Simulation summary

CoCp(CO)2 adsorbed on Ge(100)-(2×1), with one OH and one H on each dimer, and every OH on the same side of the row, adsorbed without dissociation, 0.78/nm² by r²SCAN+rVV10 (remark: at best metastable, as a reacted form is lower in r2SCAN+rVV10) -> smallest interatomic distance between non-bonded adsorbate Co and surface H atoms 2.34 Å, largest adsorption-induced change in Co-C bond length 0.027 Å, largest Δd(C-C) on adsorption 0.016 Å